Simulation summary

When FeIr2 (No. 71) (double counting: fixed, kelvin: 600) is calculated with r2SCAN+DMFT at 600 K with a fixed double counting, the magnetic ions' share of the states at the poorer edge of the gap by DMFT, taken as 0 if there is no gap or a wide band sets it is 0.00 %. We ran r2SCAN+DMFT at 600 K with a fixed double counting on L12 MnNi3 (No. 221) (double counting: fixed, kelvin: 600) and found that its magnetic ions' share of the states at the poorer edge of the gap by DMFT, taken as 0 if there is no gap or a wide band sets it is 0.00 %. When Fe15Ir (Pm-3m) (double counting: fixed, kelvin: 600) is calculated with r2SCAN+DMFT at 600 K with a fixed double counting, the magnetic ions' share of the states at the poorer edge of the gap by DMFT, taken as 0 if there is no gap or a wide band sets it is 0.00 %. When Co9Ge4B2 (No. 121) (double counting: fixed, kelvin: 600) is calculated with r2SCAN+DMFT at 600 K with a fixed double counting, the magnetic ions' share of the states at the poorer edge of the gap by DMFT, taken as 0 if there is no gap or a wide band sets it is 0.00 %.